Simulation summary

Within PET-OMAD-S (machine-learned potential), MgCdSTe (space group P3m1, no. 156) ((0001) plane strained biaxially by +1%) is found to have a strain energy per atom of 1.235 meV per atom and an average in-plane stress (tensile positive) of 0.684 GPa. MgZnO2 (space group R-3m) (-2.25% uniaxial strain along [0001], other dimensions held) was studied in PBE+U+D3(BJ)-ATM, where its strain energy per atom equals 4.977 meV per atom and its uniaxial stress (tension positive) equals -7.330 GPa. GaInPSb (space group R3m, no. 160) (under uniaxial strain of -1.6% in the [0001] direction) was studied in LAK, where its strain energy per atom equals 2.654 meV per atom and its uniaxial stress (tension positive) equals -1.848 GPa. Within GGA-PBE, ordered Ga$_{0.5}$Al$_{0.5}$N (space group P3m1, no. 156) ((0001) plane strained biaxially by +0.5%) is found to have a strain energy per atom of 0.711 meV per atom and an average in-plane stress (tensile positive) of 2.092 GPa. Within MACE-MPA-0 (machine-learned potential), Fe$_{3}$Mn$_{6}$GeSi$_{2}$ (space group P$\bar{3}$m1, no. 164) (biaxially strained by -2.25% in the (0001) plane, cell otherwise fixed) is found to have a strain energy per atom of 12.38 meV per atom and an average in-plane stress (tensile positive) of -8.242 GPa. Within r²SCAN, Cu2ZnSnSe4 (space group I-42m) (+0.5% biaxial strain in the (100) plane) is found to have a strain energy per atom of 0.247 meV per atom and an average in-plane stress (tensile positive) of 0.348 GPa. Within GGA-PBEsol, Ba$_{2}$LaNbO$_{6}$ (space group C2/m, no. 12) ((010) plane strained biaxially by +0.75%) is found to have a strain energy per atom of 1.105 meV per atom and an average in-plane stress (tensile positive) of 1.659 GPa. AuCdSn$_{2}$ (space group P$\bar{3}$m1, no. 164) ((10$\bar{1}$0) plane strained biaxially by -1.5%) was studied in PET-OMat-S (machine-learned potential), where its strain energy per atom equals 1.950 meV per atom and its average in-plane stress (tensile positive) equals -0.837 GPa. Al$_{3}$NPAs (space group P3m1, no. 156) (under uniaxial strain of +0.75% in the [0001] direction) was studied in MACE-MPA-0 (machine-learned potential), where its strain energy per atom equals 0.532 meV per atom and its uniaxial stress (tension positive) equals 1.271 GPa. Within PET-OMAD-S (machine-learned potential), TaWMo$_{2}$ (space group P2/m, no. 10) ((001) plane strained biaxially by +2%) is found to have a strain energy per atom of 13.35 meV per atom and an average in-plane stress (tensile positive) of 6.692 GPa. Ga$_{3}$AlP$_{2}$As$_{2}$ (space group Cm, no. 8) (under uniaxial strain of -0.75% in the [001] direction) was studied in GGA-PBE, where its strain energy per atom equals 0.453 meV per atom and its uniaxial stress (tension positive) equals -0.873 GPa. Within PBE+D3(BJ), antimony telluride (Sb$_{2}$Te$_{3}$) (space group Pnma, no. 62) (under uniaxial strain of +2.4% in the [001] direction) is found to have a strain energy per atom of 2.149 meV per atom and a uniaxial stress (tension positive) of 0.920 GPa. Ag$_{2}$CuSn (space group Pmm2, no. 25) (under uniaxial strain of -1% in the [001] direction) was studied in PET-OMat-S (machine-learned potential), where its strain energy per atom equals 0.128 meV per atom and its uniaxial stress (tension positive) equals -0.287 GPa. Within PET-MAD-S 1.6 (machine-learned potential), TiNb (space group Cmmm, no. 65) (biaxially strained by +3% in the (010) plane, cell otherwise fixed) (remark: doubtful: it relaxed to a cell whose proportions differ from the given one's by over 8%) is found to have a strain energy per atom of 24.13 meV per atom and an average in-plane stress (tensile positive) of 7.089 GPa. Within MACE-MPA-0+D3(BJ) (machine-learned potential), HfPtS4 (space group P2/m) (-1% uniaxial strain along [100]) is found to have a strain energy per atom of 0.308 meV per atom and a uniaxial stress (tension positive) of -0.492 GPa. Within PET-MAD-S 1.6 (machine-learned potential), In$_{6}$P$_{5}$As (space group C222, no. 21) ((001) plane strained biaxially by -1.6%) is found to have a strain energy per atom of 3.372 meV per atom and an average in-plane stress (tensile positive) of -1.306 GPa. zinc-blende ZnTe ((001) plane strained biaxially by -1%) was studied in PET-MAD-S 1.6 (machine-learned potential), where its strain energy per atom equals 1.182 meV per atom and its average in-plane stress (tensile positive) equals -0.664 GPa. Within optB88-vdW, K$_{2}$Sr$_{3}$La$_{2}$O$_{7}$ (space group Immm, no. 71) (under uniaxial strain of -1.2% in the [100] direction) is found to have a strain energy per atom of 1.060 meV per atom and a uniaxial stress (tension positive) of -1.514 GPa. Within GGA-PBEsol, Pb$_{2}$HfTiO$_{6}$ (space group I4/m, no. 87) ((001) plane strained biaxially by +1.6%) is found to have a strain energy per atom of 5.675 meV per atom and an average in-plane stress (tensile positive) of 4.649 GPa. ordered Hf$_{0.5}$Zr$_{0.5}$N (space group P$\bar{6}$m2, no. 187) (-2.25% axial strain along [1$\bar{1}$00] at fixed cross-section) was studied in PET-OMAD-S (machine-learned potential), where its strain energy per atom equals 8.573 meV per atom and its uniaxial stress (tension positive) equals -10.80 GPa. ordered In$_{0.25}$Ga$_{0.75}$N (space group P3m1, no. 156) (under uniaxial strain of -1% in the [0001] direction) was studied in PBE+D4, where its strain energy per atom equals 1.202 meV per atom and its uniaxial stress (tension positive) equals -2.988 GPa. strontium hafnate (SrHfO$_{3}$) (space group Imma, no. 74) ((001) plane strained biaxially by +3%) was studied in GGA-PBE, where its strain energy per atom equals 20.78 meV per atom and its average in-plane stress (tensile positive) equals 7.721 GPa. epsilon1-copper germanide (space group Pmmn, no. 59) (shear strain of +2.4% between the [001] and [100] directions) was studied in PET-OMat-S (machine-learned potential), where its strain energy per atom equals 1.013 meV per atom and its shear stress equals 1.072 GPa. Within PBE+D3, GeSiS4 (space group I-4) (+3% uniaxial strain along [001]) is found to have a strain energy per atom of 1.347 meV per atom and a uniaxial stress (tension positive) of 0.637 GPa. Within SevenNet-0 (machine-learned potential), GeSi$_{2}$ (space group P$\bar{3}$m1, no. 164) ((0001) plane strained biaxially by -1%) is found to have a strain energy per atom of 2.000 meV per atom and an average in-plane stress (tensile positive) of -1.521 GPa. Y2Sc2GaN5 (space group R3m) (-3% biaxial strain in the (0001) plane, other dimensions held) was studied in SevenNet-l3i5 (machine-learned potential), where its strain energy per atom equals 32.31 meV per atom and its average in-plane stress (tensile positive) equals -14.41 GPa. NbMo$_{3}$C$_{2}$N$_{2}$ (space group P3m1, no. 156) ((0001) plane strained biaxially by +2.4%) was studied in PET-MAD-S 1.6 (machine-learned potential), where its strain energy per atom equals 18.59 meV per atom and its average in-plane stress (tensile positive) equals 11.53 GPa. Within PET-OMat-S (machine-learned potential), Hg2AsF (space group P-6m2) (+0.75% biaxial strain in the (0001) plane) is found to have a strain energy per atom of 0.748 meV per atom and an average in-plane stress (tensile positive) of 0.617 GPa. Within Stillinger-Weber (force field), Cd$_{5}$SSe$_{2}$Te$_{2}$ (space group R3m, no. 160) (+1% axial strain along [0001] at fixed cross-section) is found to have a strain energy per atom of 0.843 meV per atom and a uniaxial stress (tension positive) of 0.910 GPa. Li4Ti2SiGeO10 (space group P-4m2) (+3.6% biaxial strain in the (001) plane, other dimensions held) was studied in PET-MAD-S 1.6 (machine-learned potential), where its strain energy per atom equals 23.30 meV per atom and its average in-plane stress (tensile positive) equals 9.338 GPa. Sc$_{2}$Ni$_{2}$SnS (space group R3m, no. 160) (biaxially strained by +2% in the (0001) plane, cell otherwise fixed) was studied in PET-OMat-S (machine-learned potential), where its strain energy per atom equals 9.513 meV per atom and its average in-plane stress (tensile positive) equals 4.072 GPa. Within PET-OMat-S (machine-learned potential), In$_{3}$Ga$_{2}$AlN$_{6}$ (space group P3m1, no. 156) (under uniaxial strain of -1.5% in the [11$\bar{2}$0] direction) is found to have a strain energy per atom of 1.885 meV per atom and a uniaxial stress (tension positive) of -2.977 GPa.